We ran HSE06 ΔSCF on r2SCAN+rVV10 geometries on a Cl atom (bonded to Ta; Cl-Ta 2.33 Å; one of 4 alike) of intact adsorbed TaCl5 on amorphous SiO$_2$ with a surface OH density of 4.1 nm⁻² (adsorbed at a surface density of 0.69 × 10¹⁴ per cm²) (remark: not checked against measurements; one small patch, and a learned potential made the glass; the surface is metastable, as it has a lower form) and found that its Cl 2p3/2 BE shift from the 5-atom average of Cl bonded to Ta in gas-phase TaCl$_5$ is -1.45 eV.